DFT results

crystal & system & method & 3D migration barrier [eV] & peak energy of the highest guest-atom jump [eV] \\
\hline
indium(III) phosphide & diffusion of In-site Sn via In vacancies, q=-2 & HSE & 2.09 & 2.09 \\